First-principles data

Q: What does HSE06 band edges on the r2SCAN+rVV10 line-up give for an orthorhombic (Pca2_1) ZrO2(001) ferroelectric capacitor with Ti-terminated TiB2(0001) electrodes at zero bias (monodomain ferroelectric 8 cation layers thick, AlB2-phase TiB2 strained to be commensurate with it, sharp interfaces, zero of polarization at cubic fluorite) (remark: this method missed its lab check; the film became distorted at an interface)?
A: The electron barrier Φ_e at the interface with negative bound polarization charge is 1.18 eV, the electron Schottky barrier height with polarization pointing toward the interface is 0.81 eV, the hole Schottky barrier height with polarization pointing away from the interface is 4.37 eV and the p-type SBH (polarization into the interface) is 4.73 eV.

Q: What does self-consistent HSE06 on r2SCAN+rVV10 geometries give for a short-circuited Pd(111)/Hf0.5Zr0.5O2(001)/Pd(111) capacitor with a polar Pca2_1 film (8 cation layers thick, ordered alloy, fcc Pd strained to match the film, abrupt interfaces, single domain, polarization relative to cubic fluorite) (remark: the same calculation in HSE06 missed its lab check; the electrode is strained by up to 5.4%; a hybrid is unreliable in the metal)?
A: The electron barrier Φ_e at the interface with negative bound polarization charge is 2.85 eV, the electron Schottky barrier height with polarization pointing toward the interface is 3.53 eV, the hole Schottky barrier height with polarization pointing away from the interface is 2.91 eV and the p-type SBH (polarization into the interface) is 2.23 eV.

Q: What does TASK on r2SCAN+rVV10 geometries give for a short-circuited W(110)/ZrO2(001)/W(110) capacitor with a polar Pca2_1 film (8 cation planes thick, bcc W strained to fit the film, abrupt single-domain model, polarization counted from cubic fluorite, with 1 O removed for each outermost cation at its top interface, polarized away from the top interface) (remark: the same calculation in HSE06 missed its lab check)?
A: The electron barrier Φ_e at the interface with negative bound polarization charge is 1.57 eV, the electron Schottky barrier height with polarization pointing toward the interface is 2.26 eV, the hole Schottky barrier height with polarization pointing away from the interface is 3.56 eV and the p-type SBH (polarization into the interface) is 2.87 eV.

Task: estimate the r2SCAN+rVV10 result for a (100) slab of the tetragonal P42/nmc polymorph of ZrO2 between short-circuited Rh(110) capacitor plates (8 cation planes thick, polar-phase lattice imposed, pseudocubic Miller indices, fourfold axis in the interface plane along the polar phase's long axis, fcc rhodium strained to the film, atomically sharp single-domain model) (remark: the same calculation in HSE06 missed its lab check).
Answer: Φ_Bn averaged over both interfaces 1.79 eV and (Φ_p,top + Φ_p,bottom)/2 2.84 eV

Task: estimate the TASK on r2SCAN+rVV10 geometries result for a shorted capacitor of wurtzite Al0.67Sc0.33N (0001) between Ti-ended TiN(111) electrodes (8 cation planes thick, ordered alloy with zigzag chains of the rarer cation, rock-salt TiN strained to fit the film, abrupt single-domain model, with Al in place of all the outermost cations at its top interface, polarized away from the top interface) (remark: the same calculation in HSE06 missed its lab check; the electrode is strained by up to 5.6%).
Answer: electron barrier Φ_e at the interface with negative bound polarization charge 1.02 eV, electron Schottky barrier height with polarization pointing toward the interface 2.14 eV, hole Schottky barrier height with polarization pointing away from the interface 3.12 eV and p-type SBH (polarization into the interface) 2.00 eV

Q: What does PBEsol with a finer k-mesh on r2SCAN+rVV10 geometries give for a polar orthorhombic Hf0.5Zr0.5O2(001) thin film (space group Pca2_1) with silicon-terminated CoSi2(001) top and bottom electrodes shorted together (8 cation planes thick, ordered alloy, fluorite-type CoSi2 strained to fit the film, abrupt single-domain model, polarization counted from cubic fluorite, with 1/2 O removed and 1/2 N added for each outermost cation at its top interface, polarized away from the top interface) (remark: the same calculation in HSE06 missed its lab check; the electrode is strained by up to 5.1%)?
A: The electron barrier Φ_e at the interface with negative bound polarization charge is 1.25 eV, the electron Schottky barrier height with polarization pointing toward the interface is 1.30 eV, the hole Schottky barrier height with polarization pointing away from the interface is 2.76 eV and the p-type SBH (polarization into the interface) is 2.71 eV.

Task: estimate the spin-polarized r2SCAN+rVV10 on geometries relaxed without spin result for a shorted capacitor of polar (Pca21) Hf0.5Zr0.5O2 (001) on Ti-ended TiN(111) and under Ir(111) (8 cation planes thick, ordered alloy, rock-salt TiN and fcc Ir strained to fit the film, abrupt single-domain model, polarization counted from cubic fluorite, polarized away from the top interface) (remark: the same calculation in HSE06 missed its lab check; the top electrode is strained by up to 6.9%; the film became distorted at an interface).
Answer: electron barrier Φ_e at the interface with negative bound polarization charge 2.10 eV, electron Schottky barrier height with polarization pointing toward the interface 0.46 eV, hole Schottky barrier height with polarization pointing away from the interface 2.46 eV and p-type SBH (polarization into the interface) 4.09 eV

Q: What does TASK on r2SCAN+rVV10 geometries give for a slab of Pca2_1 Hf0.5Zr0.5O2(111) in contact on both sides with the (111) surface of short-circuited iridium electrodes (6 cation planes thick, ordered alloy, fcc Ir strained to fit the film, abrupt single-domain model, polarization counted from cubic fluorite, with 1/2 O removed and 1/2 F added for each outermost cation at its top interface, polarized toward the top interface) (remark: the same calculation in HSE06 missed its lab check)?
A: The electron barrier Φ_e at the interface with negative bound polarization charge is 2.50 eV, the electron Schottky barrier height with polarization pointing toward the interface is 2.46 eV, the hole Schottky barrier height with polarization pointing away from the interface is 2.79 eV and the p-type SBH (polarization into the interface) is 2.83 eV.

Q: What does LDA on r2SCAN+rVV10 geometries give for a shorted capacitor of polar (Pca21) ZrO2 (001) between Ti-ended TiN(111) electrodes (8 cation planes thick, rock-salt TiN strained to fit the film, abrupt single-domain model, polarization counted from cubic fluorite, with 1 O added for each outermost cation at its top interface, polarized toward the top interface) (remark: the same calculation in HSE06 missed its lab check)?
A: The electron barrier Φ_e at the interface with negative bound polarization charge is 0.78 eV, the electron Schottky barrier height with polarization pointing toward the interface is 1.00 eV, the hole Schottky barrier height with polarization pointing away from the interface is 3.07 eV and the p-type SBH (polarization into the interface) is 2.85 eV.

Task: estimate the TASK on r2SCAN+rVV10 geometries result for an orthorhombic (Pca2_1) Hf0.5Zr0.5O2(001) ferroelectric capacitor with O-terminated RuO2(100) electrodes at zero bias (8 cation planes thick, ordered alloy, rutile RuO2 strained to fit the film, abrupt single-domain model, polarization counted from cubic fluorite, with 1/2 N added for each outermost cation at its top interface, polarized away from the top interface) (remark: the same calculation in HSE06 missed its lab check; sensitive to spin).
Answer: electron barrier Φ_e at the interface with negative bound polarization charge 3.94 eV, electron Schottky barrier height with polarization pointing toward the interface 2.49 eV, hole Schottky barrier height with polarization pointing away from the interface 1.37 eV and p-type SBH (polarization into the interface) 2.83 eV

Q: What does PBEsol with a finer k-mesh on r2SCAN+rVV10 geometries give for a slab of Pca2_1 Hf0.5Zr0.5O2(111) in contact on both sides with the (111) surface of short-circuited rhodium electrodes (10 cation layers thick, ordered alloy, fcc Rh strained to match the film, abrupt interfaces, single domain, polarization relative to cubic fluorite) (remark: the same calculation in HSE06 missed its lab check)?
A: The electron barrier Φ_e at the interface with negative bound polarization charge is 1.81 eV, the electron Schottky barrier height with polarization pointing toward the interface is 1.90 eV, the hole Schottky barrier height with polarization pointing away from the interface is 2.21 eV and the p-type SBH (polarization into the interface) is 2.13 eV.

Task: estimate the HSE06 band edges on the r2SCAN+rVV10 line-up result for a shorted capacitor of wurtzite Al0.67Sc0.33N (0001) on Pt(111) and under Zr-ended ZrN(111) (8 cation planes thick, ordered alloy with zigzag chains of the rarer cation, fcc Pt and rock-salt ZrN strained to fit the film, abrupt single-domain model, polarized away from the top interface) (remark: this method missed its lab check).
Answer: electron barrier Φ_e at the interface with negative bound polarization charge 1.33 eV, electron Schottky barrier height with polarization pointing toward the interface 2.59 eV, hole Schottky barrier height with polarization pointing away from the interface 2.97 eV and p-type SBH (polarization into the interface) 1.71 eV

Q: What does TASK on r2SCAN+rVV10 geometries give for a shorted capacitor of monoclinic (P21/c) HfO2 (001) between Ta-ended TaN(111) electrodes (8 cation planes thick, clamped to the polar phase's lattice, twofold axis a along the polar phase's long axis, rock-salt TaN strained to fit the film, abrupt single-domain model) (remark: the same calculation in HSE06 missed its lab check)?
A: The Φ_Bn averaged over both interfaces is 1.03 eV and the (Φ_p,top + Φ_p,bottom)/2 is 4.44 eV.

Task: estimate the LDA on r2SCAN+rVV10 geometries result for a shorted capacitor of wurtzite Al0.67Sc0.33N (0001) on Mo(110) and under Al(111) (8 cation planes thick, ordered alloy with zigzag chains of the rarer cation, bcc Mo and fcc Al strained to fit the film, abrupt single-domain model, polarized away from the top interface) (remark: the same calculation in HSE06 missed its lab check; an electrode reconstructed).
Answer: electron barrier Φ_e at the interface with negative bound polarization charge 0.72 eV, electron Schottky barrier height with polarization pointing toward the interface 1.14 eV, hole Schottky barrier height with polarization pointing away from the interface 2.15 eV and p-type SBH (polarization into the interface) 1.72 eV

Task: estimate the PBEsol in Quantum ESPRESSO on r2SCAN+rVV10 geometries result for a short-circuited Re(0001)/Hf0.5Zr0.5O2(001)/Re(0001) capacitor with a polar Pca2_1 film (8 cation layers, ordered alloy, hcp Re strained to match the film, abrupt interfaces, single domain, polarization referenced to cubic fluorite) (remark: the same calculation in HSE06 missed its lab check; the electrode is strained by up to 5.5%).
Answer: electron barrier Φ_e at the interface with negative bound polarization charge 1.32 eV, electron Schottky barrier height with polarization pointing toward the interface 2.18 eV, hole Schottky barrier height with polarization pointing away from the interface 2.75 eV and p-type SBH (polarization into the interface) 1.90 eV

Q: What does TASK on r2SCAN+rVV10 geometries give for a shorted capacitor of tetragonal (P42/nmc) Hf0.5Zr0.5O2 (100) between RuAl(110) electrodes (8 cation planes thick, ordered alloy, clamped to the polar phase's lattice, pseudocubic indices, fourfold axis in the plane along the polar phase's long axis, CsCl-type RuAl strained to fit the film, abrupt single-domain model) (remark: the same calculation in HSE06 missed its lab check)?
A: The Φ_Bn averaged over both interfaces is 1.58 eV and the (Φ_p,top + Φ_p,bottom)/2 is 3.99 eV.